Calculations on an In atom (bonded to 5 O at 2.08 to 2.19 Å) in amorphous indium zinc oxide with an atomic In:Zn ratio of 5:1 (non-defective cell, melt-quench realization 5) with LAK on r2SCAN geometries (remark: such values missed their lab check, which had only other elements; a learned potential made the glass) yield a QCC C_Q for In-115 of 172 MHz.